DFT results

Within r²SCAN, a (01-15)-oriented surface of digenite (Cu9S5) is found to have a surface energy of 0.1 J/m². A (10-10)-oriented surface of Ti3NbIn2N2 (space group P3m1, No. 156) was studied in r²SCAN, where its surface energy equals 1.5 J/m². Within r²SCAN, a (21-37)-oriented surface of Fe6Ga (space group R-3m, No. 166) is found to have a surface energy of 2.4 J/m². Within r²SCAN+rVV10, a (102)-oriented surface of ordered Cd0.5Zn0.5Te (space group I-42d, No. 122) is found to have a surface energy of 0.4 J/m². A (110)-oriented surface of Cu2MnI4 (space group I-42m, No. 121) was studied in r²SCAN, where its surface energy equals 0.2 J/m². Within r²SCAN, the (101) surface of Ti4N (space group C2/m) is found to have a surface energy of 2.1 J/m². Within r²SCAN, a (112)-oriented surface of ordered Mn3Ge0.5Si0.5 (space group P4/mmm, No. 123) is found to have a surface energy of 1.6 J/m². Within r²SCAN+rVV10, the (010) surface of Y3SiTe2 (space group Immm) is found to have a surface energy of 0.7 J/m². A (131)-oriented surface of orthorhombic nickel(II) arsenate was studied in r²SCAN+U, where its surface energy equals 1.2 J/m². A (11-26)-oriented surface of MnTiO3 (manganese(II) titanate) (space group R3c, No. 161) was studied in r²SCAN+U, where its surface energy equals 1.4 J/m². Within r²SCAN, a (11-21)-oriented surface of LaMg2Bi2 (space group P-3m1, No. 164) is found to have a surface energy of 0.5 J/m². Within r²SCAN, a (10-1)-oriented surface of Tl4GeS4 (space group Cc, No. 9) is found to have a surface energy of 0.1 J/m². Within r²SCAN, a (20-21)-oriented surface of AlTi4N3 (space group P6_3/mmc, No. 194) is found to have a surface energy of 2.4 J/m². A (331)-oriented surface of Ta2WOs (space group Fm-3m, No. 225) was studied in r²SCAN, where its surface energy equals 3.5 J/m². Within r²SCAN, a (105)-oriented surface of Fe5B3 (space group I4/mcm, No. 140) is found to have a surface energy of 2.8 J/m². The (210) surface of Cs2MoI6 (space group Fm-3m) was studied in r²SCAN+rVV10, where its surface energy equals 0.2 J/m². A (20-21)-oriented surface of TiCo7 (space group P-6m2, No. 187) was studied in r²SCAN, where its surface energy equals 2.2 J/m². Within r²SCAN, a (001)-oriented surface of VWO4 (space group Pbcn, No. 60) is found to have a surface energy of 1.1 J/m². A (100)-oriented surface of AgAsSe (space group Pbcn, No. 60) was studied in r²SCAN, where its surface energy equals 0.2 J/m². Within r²SCAN, a (131)-oriented surface of Ti3NiO (space group Cmcm, No. 63) (spin-unpolarized) is found to have a surface energy of 2.1 J/m². Within r²SCAN, a (010)-oriented surface of Al(SeH)Se (space group Pca2_1, No. 29) is found to have a surface energy of 0.0 J/m². A (011)-oriented surface of HgSbP (space group I2_12_12_1, No. 24) was studied in r²SCAN, where its surface energy equals 0.3 J/m². A (010)-oriented surface of C7H4OClF (space group P2_1/c, No. 14) was studied in r²SCAN+rVV10, where its surface energy equals 0.2 J/m². A (110)-oriented surface of La3Au3Bi4 (space group I-43d, No. 220) was studied in r²SCAN, where its surface energy equals 0.9 J/m². Within r²SCAN, a (001)-oriented surface of Na2Zn2Si2O7 (space group C222_1, No. 20) is found to have a surface energy of 0.7 J/m². A (10-10)-oriented surface of Ti5TaOs4 (space group R-3m, No. 166) was studied in r²SCAN, where its surface energy equals 3.0 J/m². Within r²SCAN, a (001)-oriented surface of HfCuSi (space group Pnma, No. 62) is found to have a surface energy of 2.1 J/m². The (20-23) surface of V2OsC (space group P63/mmc) was studied in r²SCAN, where its surface energy equals 3.0 J/m². A (0001)-oriented surface of Hf2AlB6 (space group P6/mmm, No. 191) was studied in r²SCAN, where its surface energy equals 1.4 J/m². A (10-13)-oriented surface of Sr3(BO3)P (space group P6_3/mmc, No. 194) was studied in r²SCAN (remark: may be polar), where its surface energy equals 0.9 J/m². Within r²SCAN+rVV10, a (21-30)-oriented surface of AsF5 (arsenic pentafluoride) (space group P6_3/mmc, No. 194) is found to have a surface energy of 0.1 J/m². Within r²SCAN, a (120)-oriented surface of Nb3Ge (niobium-germanium) (space group P4_2/n, No. 86) is found to have a surface energy of 2.2 J/m².